Computed values

gas-phase reaction CrF → Cr + F; a collision-limit estimate on ωB97M-V//PBE0-D3(BJ) (remark: not checked against measurements); log10 of an upper bound on the high-pressure rate constant in s⁻¹ (200 °C): -38.3; log10 of an upper bound on the high-pressure rate constant in s⁻¹ (300 °C): -29.0; log10 of an upper bound on the high-pressure rate constant in s⁻¹ (400 °C): -22.5
amorphous InGaZnO$_4$ generated with a cooling rate of 3 K/ps, O atom (bonded to 2 In and 1 Zn; to 2 In and 2 Zn without the defect; 3.69 Å from the defect) at an O vacancy holding one H (charge -1; as H on metal; the missing O was bonded to 2 In and 1 Zn; nearest metals Zn at 1.4 Å, Ga at 1.5 Å, In at 2.4 Å, Zn at 2.9 Å and Zn at 3.5 Å); LAK on r²SCAN geometries (remark: such values missed their lab check; a learned potential made the glass; metals trap two of the electrons, and in HSE06 such forms are almost never as stable as charge +1; the sign means little, as η is near 1); quadrupole coupling C_Q of ¹⁷O: -2.84 MHz
methylated amorphous SiO2 (a model of SiOCH), with 2.8 Si-CH3 and 1.4 OH per nm², reaction O-H* + RuCp2 → O-Ru(C5H5)* + CpH (RuCp2 = bis(cyclopentadienyl)ruthenium) at a full inhibitor layer of acetic acid (bound by AcOH + OH* → C2H3O2* + H2O; 0.7 per nm²), 1.45 nm² cell, gas at 10 Pa; transition-state theory on rev-vdW-DF2//r²SCAN+rVV10 (remark: not checked against measurements; one patch of a glass that a learned potential made; the slab may have a lower form; with estimated vibrations); Arrhenius activation energy of the reaction from the adsorbed state (250 °C): 2.33 eV; log10 of the rate constant of the reaction from the adsorbed state in s⁻¹ (250 °C): -10.4; log10 of the reverse rate constant in s⁻¹ (250 °C): 6.9; Arrhenius activation energy of desorption of the gaseous product (250 °C): 1.33 eV; log10 of the rate constant of desorption of the gaseous product in s⁻¹ (250 °C): 5.8; log10 of the reaction probability per collision (250 °C): -24.0
a-In–Ga–Zn–O with cation ratio In:Ga:Zn = 1:3:6, Ga atom (neighbours O at 1.89, 1.90, 1.94 and 2.08 Å; H at 1.64 Å; nearest metal Zn at 2.76 Å; 1.64 Å from the defect) at interstitial H (charge -1; as H on metal; nearest metals Ga at 1.6 Å, Zn at 1.9 Å, Ga at 2.5 Å, Zn at 3.2 Å and Zn at 3.5 Å); LAK ΔSCF on r²SCAN geometries (remark: not checked against measurements; a learned potential made the glass; usually not the lowest form at this charge; without the cell's charged background, about 0.2 eV higher per unit of positive charge); core-level Ga 2p binding-energy shift (relative to its element's mean in the defect-free film): -0.47 eV
otherwise H-passivated Si(001)-(2×1) surface, band of the antisymmetric deformation of SiH3 bonded to Ge (2 modes per cell) at the reacting site after the step SiH3Cl(g) → SiH3* + Cl* (at the two atoms of one dimer (bare Ge and bare Ge)), A$_{cell}$ = 2.4 nm²; r²SCAN+rVV10 (remark: the product may have lower forms); harmonic wavenumber (intensity-weighted mean): 938 cm-1; harmonic wavenumber with D in place of H: 673 cm-1
free pair of neutral selenium and iridium atoms, lowest-lying state found, central collision (b = 0), energy in the centre-of-mass frame; scalar-relativistic CCSD(T) (remark: not checked against measurements); distance of closest approach (at 300 eV): 0.922 Å; distance of closest approach (at 1000 eV): 0.682 Å; distance of closest approach (at 3000 eV): 0.505 Å
(Sc_Ga, V_N) defect pair at the 180° domain wall parallel to (10$\bar{1}$0) in hexagonal wurtzite GaN, zigzag inversion domain wall IDB*, charge +1, defect on sites (0.333, 0.667, 0) and (0.333, 0.667, -0.5) of the non-polar prototype cell, one defect in every 99 Å² of wall plane, wall held planar throughout its motion; HSE06 on r²SCAN+rVV10 geometries (remark: not checked against measurements); barrier for the same area of wall without the defect: 3.425 eV
polar o-ZrO$_2$ with 6.25% of the cations replaced by Y and 1.56% of the O sites left vacant as compensation, in-plane cell vectors of the polar phase's (001) plane scaled by -2% biaxial strain, own orientation of lowest energy, one special quasi-random Zr$_{30}$Y$_2$O$_{63}$ cell; HSE06 on r²SCAN+rVV10 geometries (remark: not checked against measurements); highest filled level relative to the polar Pca21 film's (aligned at the anions): -0.07 eV; lowest empty level relative to the polar Pca21 film's (aligned at the anions): -0.05 eV
atomic H adsorbed on GaN(10-10), with one F on each top Ga and one H on each top N, adsorbate loading of 1.01 per nm²; r²SCAN+rVV10 (remark: a self-trapped state could be lower; the gap nearly closes, so it's sensitive to the cell and method); nonlocal dispersion term of the adsorption energy: -0.05 eV; zero-point energy change on adsorption: 0.23 eV; highest harmonic wavenumber of the adsorbate: 1337 cm-1
NiCp2 adsorbed on bare Mo(110), coverage 0.89 per nm², reacted: split into NiC10H9 (on Mo) and H (on Mo), 6 Ni-C and 1 C-H bonds opened; vdW-DF2 (remark: the same calculation in r2SCAN+rVV10 missed its lab check; other products may be lower); reactive adsorption energy from the gas (negative if exothermic): -3.39 eV
beta-silicon nitride in P6$_3$/m, #176, Ta at the Si position (Ta$_{Si}$), most stable configuration of each charge state; HSE06 (remark: not checked against measurements); lowest principal value of the elastic dipole (positive if it expands the crystal) (charge +1, Fermi level at the valence band top): 10.3 eV; middle principal value of the elastic dipole (positive if it expands the crystal) (charge +1, Fermi level at the valence band top): 16.1 eV; highest principal value of the elastic dipole (positive if it expands the crystal) (charge +1, Fermi level at the valence band top): 18.2 eV
HF on pristine cubic (bixbyite) In$_2$O$_3$(111), coverage 0.56 per nm², reacted: split into F (on In) and H (on O), 1 F-H bond opened; rev-vdW-DF2//r²SCAN+rVV10 (remark: not checked against measurements; other products may be lower); reactive adsorption energy from the gas (negative if exothermic): -1.85 eV
I substituting for one Si atom in the outermost atomic layer of Si-terminated NiSi$_2$(111), off-site relaxation of I; RPBE on rescaled rev-vdW-DF2 geometries (remark: the same calculation in rev-vdW-DF2 missed its lab check on pure metals); substitution energy (I taken from gaseous HI minus ½ H2, Si returned to solid Si): -0.01 eV; segregation energy (from the like site 4.6 Å deep, negative if this site is favored): -4.37 eV
gas-phase dissociation CrO2H(OiPr) → Cr(O)H(OiPr) + O; PBE0-D3(BJ)//ωB97X-D3(BJ) (remark: not checked against measurements; the double hybrid and the other functionals disagree); bond dissociation energy at 0 K: 4.36 eV
a-In–Ga–Zn–O with cation ratio In:Ga:Zn = 3:2:1, O atom (bonded to 3 In and 1 Zn at 2.04 to 2.23 Å), pristine, quenched model 1; HSE06 on r²SCAN geometries (remark: such values missed their lab check; a learned potential made the glass); quadrupole coupling C_Q of ¹⁷O: 1.42 MHz
OH-covered Cu$_2$O(100) (5.6 bridging OH per nm²), a model for native Cu oxide, reaction [C4H12NSi]* + Ru(tmm)(CO)3 → [C4H12NSi]Ru(tmm)(CO)2* + CO (Ru(tmm)(CO)3 = tricarbonyl(trimethylenemethane)ruthenium) at a full inhibitor layer of bis(dimethylamino)dimethylsilane (bound by SiMe2(NMe2)2 + H* → SiC4H12N* + C2H7N; 1.4 per nm²), slab cell with a surface area of 1.43 nm²; optB88-vdW//r²SCAN+rVV10 (remark: not checked against measurements; an unconfirmed saddle); transition-state energy (relative to the separated reactants): 1.33 eV; activation barrier (from the adsorbed state): 2.09 eV
copper dialuminide in I4/mcm, #140, phosphorus trapped by the copper vacancy, P coordinated by 2 Cu and 8 Al; r²SCAN; Bader charge of P: -2.10 e; Bader volume of P: 23.5 Å³
Ge dangling bond back-bonded to three Ge atoms near the HfO$_2$/Ge(001) interface, 0.7 Å into the Ge from interface 2, the lower (001) face of Ge against HfO2, total charge 0, reaction: Ge• + H2 → Ge-H + H; r²SCAN+rVV10 (remark: one path at one site in one model; the released atom ends up bonded, not free; an end point may not be fully relaxed; the path dips below its end; not checked against measurements); reaction energy (final less initial state): 0.32 eV
a-In–Ga–Zn–O with cation ratio In:Ga:Zn = 1:1:2, O atom (bonded to 1 In and 2 Ga at 1.83 to 2.05 Å), pristine, quenched model 5; r²SCAN with semicore states (remark: such values missed their lab check; a learned potential made the glass); quadrupole coupling C_Q of ¹⁷O: 5.14 MHz
InAs (F-43m) with C on 3.12% of the As sites (5.6×10²⁰ cm⁻³), periodic array of neutral dopants, at the undoped r2SCAN+rVV10 lattice, no spin-orbit coupling; HSE06 on r²SCAN geometries (remark: not checked against measurements); band velocity relative to the undoped band's (corrected for the array's band folding, at the Fermi surface): 0.98; spectral weight kept by the unfolded band (at the Fermi surface): 97 %; share of the band on C (at the Fermi surface): 1.6 %; share of the band on the replaced atom before doping (at the Fermi surface): 2.3 %
amorphous Al$_2$O$_3$ with 7.2 OH per 100 Å² of surface, reaction O-H* + MoCp2H2 → O-MoH2(C5H5)* + CpH (MoCp2H2 = bis(cyclopentadienyl)dihydridomolybdenum) at a full inhibitor layer of (dimethylamino)trimethylsilane (bound by SiMe3(NMe2) + H* → SiC3H9* + C2H7N; 2.7 per nm²), slab cell with a surface area of 1.11 nm²; ωB97M-V//r²SCAN+rVV10 (remark: not checked against measurements; from a constrained structure, not a true saddle; one patch of a glass that a learned potential made; the slab has a lower form); transition-state energy (relative to the separated reactants): 3.99 eV; activation barrier (from the adsorbed state): 4.76 eV; shift of the transition-state energy by the inhibitor (inhibited less uninhibited surface, each at its best site): 3.06 eV
C at the coincidence boundary between Ru (0001) and WC-prototype TaN (0001) terminated by Ta, areal solute density 1/1.01 nm⁻², commensurate 16:13 surface cells, θ = 13.9°, ε(TaN) = 2.2%, 2.2%; r²SCAN (remark: not checked against measurements; an idealized interface, with no sites tried inside the TaN); segregation energy from an interstitial site in bulk Ru (negative if bound) (most stable site): -2.35 eV
gas-phase reaction BMe(NMe2)2 → B(NMe2)2 + Me; a collision-limit estimate on r²SCAN-D4//PBE0-D3(BJ) (remark: not checked against measurements); log10 of an upper bound on the high-pressure rate constant in s⁻¹ (200 °C): -23.7; log10 of an upper bound on the high-pressure rate constant in s⁻¹ (300 °C): -16.3; log10 of an upper bound on the high-pressure rate constant in s⁻¹ (400 °C): -11.2
SiF$_4$ on clean Co(0001), molecular adsorbate, areal density 1.19 nm⁻²; r²SCAN+rVV10; deformation energy of the surface: 0.00 eV; deformation energy of the adsorbate: 0.00 eV; interaction energy of the deformed adsorbate and surface: -0.31 eV; nonlocal dispersion term of the adsorption energy: -0.22 eV; zero-point energy change on adsorption: 0.01 eV; highest harmonic wavenumber of the adsorbate: 1021 cm-1